Calculated properties

When the point defect H_i in α-beryllium oxide (charge -1, atom: Be with 1 H at 1.43 Å and 4 O at 1.68 to 1.85 Å, 1.4 Å from the defect) is calculated with r²SCAN ΔSCF (remark: such values missed their lab check, which had only other elements), the change in beryllium 1s binding energy from its perfect-crystal value is -0.89 eV, the initial-state contribution to the Be 1s core-level shift relative to the perfect crystal is -0.55 eV and the screening contribution to the Be 1s binding-energy shift with respect to the pristine crystal is -0.34 eV.